HSE06-D3(BJ)//r2SCAN+rVV10 gives the reaction O-H* + MoO2Cl2 → O-MoO2Cl* + HCl at a full inhibitor layer of trimethoxy(propyl)silane (bound by Si(nPr)(OMe)3 + H* → SiC5H13O2* + CH4O; 2.8 per nm²) on amorphous SiO2 with 4.1 OH per nm² (1.45 nm² cell) (remark: not checked against measurements; one patch of a glass that a learned potential made; the slab has a lower form) an E_TS relative to the separated reactants of 1.02 eV, an activation energy from the adsorbed state of 1.49 eV, a reaction energy to the adsorbed products, relative to the separated reactants of 0.96 eV and an overall energy change of reaction from isolated reactants to isolated products of 0.56 eV.